crystal  space group  functional  mass that the first step gives off as O2 [%]
CaBi(AsO$_{4}$)Cl$_{2}$  P$\bar{1}$  r²SCAN+rVV10  2.3
CsBaLaIrO$_{6}$  F$\bar{4}$3m  r²SCAN  1.1